Calculated properties

Compound  Space group  Functional  Modulus of rigidity (G) [GPa]  Young's modulus [GPa]  Poisson's ratio  Mass density [g/cm³]  Bulk modulus under hydrostatic loading [GPa]  Universal anisotropic index
Mg8Sb  I4/mmm  r2SCAN  15.6  41.7  0.33  2.57  41.8  1.2